Crystal, Space group, System, Method, Remark, Result
Y3RhGa3Si2, P-62m, -, hybrid DFT (HSE06), without LO-TO splitting, highest zone-center phonon 314 cm-1
CaF2-type NiSi2, -, under biaxial strain of -2.25% in the (110) plane, CHGNet 0.3.0 (machine-learned potential), without LO-TO splitting, highest zone-center phonon 258 cm-1
WRuPtNi, I-4m2, -, DFT (r2SCAN), -, resistivity at 300 K 19.4 μΩ cm
PtV2Si2, P4/mbm, -, DFT (PBEsol), -, bulk modulus 208 GPa